Simulation summary

| crystal | symmetry | method | volume per atom [Å3/atom] |
|---|---|---|---|
| LaPd3Au2 | P6/mmm, No. 191 | DFT (PBEsol) | 18.9 |